First-principles data

formula & symmetry & system & theory & result \\
\hline
AcIrB & Cmce & - & GGA-PBE & net magnetization 0.0 Bohr magnetons per atom \\
LaBr4O2(ClO2) & #1 & - & r²SCAN & electronic contribution to the dielectric constant 4.77 \\
NaCuHfSe3 & Cmcm & - & r2SCAN+rVV10 & D_calc 6.52 g/cm^3; energy relative to competing phases 13 meV/atom; cohesive energy 4.55 eV atom⁻¹ \\
BaLa7Bi8 & #47 & - & r2SCAN+rVV10 & D_calc 7.74 g/cm^3; energy relative to competing phases 37 meV/atom; cohesive energy 4.51 eV atom⁻¹; electronic density of states at the Fermi level N(EF) 0.30 per eV per atom \\
Rb2AuTl & Fm-3m & wavelength: 633, thickness: 10 & PBEsol, for the best-conducting or the mean polarisation & lowest plasmon energy ħω_p (highest-conductivity or averaged polarization) 2.17 eV \\
HfCd & #129 & - & GGA-PBEsol & ρ(300 K) for 8 nm × 8 nm wire 31.2 μΩ-cm \\
Hf2PTe & #194 & - & r²SCAN & electrical resistivity of a square nanowire 8 nm wide at 300 K (r2SCAN) 40.4 μΩ-cm \\
CsTaWO6 & #8 & - & r²SCAN & calculated Eg^dir 2.48 eV \\